Formula & Symmetry & Case & Theory & Remark & Result & lab value \\
\hline
Ga3Al3P4Sb2 & Pmm2 & Ge incorporated on the Al sublattice (GeAl) (next to 2 P and 2 Sb), 16.7% Ge & PBEsol & - & computed energy separation between the highest filled and lowest empty states 0.000 eV & - \\
SnSiO4 & Cmmm & neutral missing Si atom (VSi), 24-atom cell, from the pure elements & LDA & doubtful: it includes the strain energy of another functional's geometry & defect formation enthalpy ΔH_f 14.12 eV & - \\
calcite-type AlBO3 & R-3c & Sn substituting for Al, 1 in 8 & PBE & - & substitution energy E_sub 5.85 eV & - \\
Na3HF2 & C2/m & - & PBE & - & E_form -1.88 eV/atom & - \\
4H-SnS2 & P63mc & sheet, 3 layers & PBE & - & computed minimum direct energy gap 1.598 eV & bulk SnS2 (CdI2 type, P-3m1): smallest direct gap = 2.88 eV (single crystal, forbidden direct transitions, optical absorption) \\
Al2B3N5 & Cm & neutral N vacancy (site 5 of 5), 30-atom cell, from the pure elements & PBEsol & - & defect formation enthalpy ΔH_f 6.31 eV & - \\
SrPbCuO3 (strontium lead copper oxide) & Imm2 & (100) facet, 7.0 Å film & PBEsol & - & computed bandgap 0.00 eV & - \\
TiNb3 & Fm-3m & - & MACE-MPA-0 (machine-learned potential) & - & E_form 0.02 eV/atom & - \\
WMoO2S2 & P-6m2 & In incorporated on the Mo sublattice (InMo), under -1% of biaxial strain in the (0001) plane (on the ordered crystal's own axes), 1 in 4 & r2SCAN & doubtful: it includes the strain energy of another functional's geometry & substitution energy E_sub 4.32 eV & - \\
Pt2Si & I4/mmm & - & PW91 & - & computed bandgap 0.00 eV & - \\
GeSi2C2Sn & P3m1 & - & r2SCAN & - & DOS near E_F (about ±0.4 eV) 0.116 states/eV per atom & - \\
BeZnSeTe & P3m1 & Li incorporated on the Be sublattice (LiBe), 1 in 9 & RPBE & doubtful & total spin magnetic moment of the cell 0.462 μ_B; maximum local spin moment 0.071 μ_B & - \\
GaAl5PSb3As2 & Pm & - & vdW-DF-C09 & - & hole conductivity effective mass (directional harmonic mean) 0.161 m₀ & - \\
Sb2STe2 & P1 & neutral Sb-on-S antisite (site 1 of 3), 30-atom cell & PBE+D3(BJ) & - & average outward displacement of the defect's nearest neighbors -0.045 Å; maximum host-atom displacement Δr_max 0.243 Å & - \\
InBP2(11-20) surface & R3m & 5.4 Å film & PBE & - & ionization potential 4.26 eV & - \\
2H-Au & - & In at a substitutional site (InAu), 1 in 36 & PBE & - & substitution energy E_sub -0.39 eV & - \\
θ-Al2O3 & C2/m & (001) surface, 16.4 Å film & LDA & - & ionization potential 6.97 eV & - \\
Ga4P3N & P3m1 & - & PBEsol & doubtful: it includes the strain energy of another functional's geometry & E_form -0.27 eV/atom & - \\
schiavinatoite (BNbO4) & - & (110) facet, 8.7 Å film & LDA & - & E_vac − E_CBM 5.40 eV & - \\
HfZr3O8 (hafnium zirconium oxide) & Pmm2 & Bi incorporated on the Zr sublattice (BiZr) (site 1 of 2), 1 in 6 & AM05 & - & total spin magnetic moment of the cell 0.958 μ_B; maximum local spin moment 0.133 μ_B & - \\
HfZrTi2O8 (hafnium zirconium titanium oxide) & P2 & - & PBEsol & - & crystallographic density D_x 5.390 g/cm³; average nearest-neighbor distance ⟨d_NN⟩ 1.946 Å; cell length a 5.467 Å; unit-cell parameter b 5.481 Å; lattice parameter c 5.745 Å; β (conventional cell) 118.0 deg & - \\
WMoGe2 (tungsten molybdenum germanide) & - & (10-10)-oriented film, about 8 Å thick, with P for the outermost Ge & LDA & - & workfunction 4.91 eV & - \\
InGaSeTe & P3m1 & sheet, 1 layer & HSE06@PBE & doubtful & ionization potential 6.25 eV & - \\
Na3BiO4 (sodium bismuth oxide) & P2/c & neutral missing Bi atom (VBi), 32-atom cell, from the pure elements & PBEsol & - & defect formation enthalpy ΔH_f 10.44 eV & - \\